According to SCAN+rVV10, a Cd substitutional on Ag in Au<sub>3</sub>AgSn<sub>3</sub> (R-3) (1-in-4 replacement) (remark: doubtful: it includes the strain energy of another functional's geometry) has a ΔE<sub>sub</sub> of -0.13 eV.